Computed values

- Ra2MgF6 (I4/mmm): r2SCAN meta-GGA net magnetic moment 0.00 μB per atom
- Ga<sub>3</sub>MgLiAs<sub>4</sub> (P6<sub>3</sub>mc, hexagonal): HSE06+D3 net magnetic moment 0.00 μB per atom
- InRbSi<sub>2</sub>Te<sub>6</sub> (P1, triclinic): r²SCAN+rVV10 net magnetic moment 0.00 μB per atom
- In<sub>2</sub>RuLi (Fm-3m, cubic): GGA-PBE net magnetic moment 0.00 μB per atom